First-principles data

Task: estimate the r2SCAN result for hexagonal Co$_6$Ge$_6$Mg [P6/mmm, #191] (+1.2% uniaxial strain along [11-20]).
Answer: density of states within about 0.4 eV of the Fermi energy 0.474 states/eV per atom, ΔE vs. the undeformed cell 1.394 meV per atom and tension-positive uniaxial stress 3.091 GPa

Task: estimate the PBEsol result for monoclinic CN$_3$Ti$_8$ [P2/m, #10] (at 3 GPa).
Answer: density of states within about 0.4 eV of the Fermi energy 0.530 states/eV per atom

Task: estimate the PBEsol result for hexagonal CoIn$_3$Lu$_2$ [P6$_3$/mmc, #194] (+1.2% uniaxial strain along [0001]).
Answer: density of states within about 0.4 eV of the Fermi energy 0.690 states/eV per atom, spin polarization P close to the Fermi level 1.11 %, maximum local spin moment 0.221 Bohr magnetons, ΔE vs. the undeformed cell 1.321 meV per atom and tension-positive uniaxial stress 1.802 GPa

Q: What does r2SCAN give for monoclinic C$_4$Ta$_3$W [P2/m, #10]?
A: The density of states within about 0.4 eV of the Fermi energy is 0.314 states/eV per atom.

Q: What does PBEsol give for TaB2 [P63/mmc] (on the lattice of WB2)?
A: The density of states within about 0.4 eV of the Fermi energy is 0.103 states/eV per atom.

Q: What does r2SCAN give for HfNb2VO8 [Cmmm] (remark: doubtful: the average over energy may be far from the value at the Fermi level itself, and can even change the other way)?
A: The density of states within about 0.4 eV of the Fermi energy is 0.196 states/eV per atom.

Task: estimate the PBE result for monoclinic N$_3$NbTi$_2$ [C2/m, #12] (C2/m order with 50% unlike pairs).
Answer: density of states within about 0.4 eV of the Fermi energy 0.452 states/eV per atom

Task: estimate the r2SCAN+rVV10 result for rhombohedral CoNi$_3$Si$_8$ [R$\bar{3}$m, #166] (+2% uniaxial strain along [100]).
Answer: density of states within about 0.4 eV of the Fermi energy 0.186 states/eV per atom, ΔE vs. the undeformed cell 2.990 meV per atom and tension-positive uniaxial stress 4.044 GPa